Computed values

formula & space group & case & functional & result \\
\hline
TaTiCN & R3m, no. 160 & - & revTPSS & near-Fermi-level density of states (DOS, window half-width ≈ 0.2 eV) 0.321 states/eV per atom; average Fermi velocity 6.920 10⁵ m/s \\
open-framework Si (Si24) & - & (001) in-plane biaxial strain of -2.25% & r²SCAN & lowest optical phonon frequency at Γ (imaginary shown as negative) 57.46 cm⁻¹ \\
Pb$_{3}$TiO$_{5}$ & I4/mcm, no. 140 & - & PBEsol & calculated density 9.043 g/cc; nearest-neighbor distance averaged over all atoms 2.127 Å; unit cell dimension a 6.911 Å; unit-cell parameter c 11.53 Å; average Pb-site bond length (first coordination sphere) 2.772 Å \\
PtAg$_{4}$ & Immm, no. 71 & - & EAM (force field) & Hill-averaged shear modulus G$_{H}$ 38.92 GPa; E$_{VRH}$ 105.6 GPa \\